Simulation summary

We ran HSE on Ra₂NbMoO₆ (space group Fm3̄m) and found that its D_calc is 8.68 g/cm3. We ran r²SCAN on NaAlSi (space group F4̄3m) and found that its net magnetization is 0.00 μB per atom.